Simulation summary

| compound | symmetry | functional | bulk elastic modulus [GPa] |
|---|---|---|---|
| lanthanum copper oxide La10Cu7O22 | Cmmm | r²SCAN+U+rVV10 | 142 |
| Rb3BAs2 | Immm | r²SCAN+rVV10 | 18 |